a Si dangling bond (backed by three O) with As in place of the Si near the interface of SiO2 on the polar faces of 4H-SiC, 4.6 Å into the amorphous SiO2 from interface 1, the Si face, (0001), of 4H-SiC against SiO2 | DFT-r2SCAN (remark: one site in one model; one charge is only metastable; the same calculation in HSE06 missed its lab check) | (0/-1) charge transition level above the VBM of 4H-SiC: 3.64 eV
H at an interstitial site near the interface between (0001)-oriented 4H-SiC and its Al2O3 overlayer, 1.2 Å into the amorphous Al2O3 from interface 1, the Si face, (0001), of 4H-SiC against Al2O3, bonded to 1 O at charge +1, bonded to 2 Al at charge -1 | HISS (remark: one site in one model; the glass itself may hold the carrier; includes a wider rearrangement of the stack; its depth differs with its charge; the same calculation in HSE06 missed its lab check) | (+1/-1) charge transition level above the VBM of 4H-SiC: 2.89 eV